Compound, Symmetry, Theory, ΔE_f [eV per atom]
tetragonal TiSn2O4, P4_2/mbc, r²SCAN, -2.20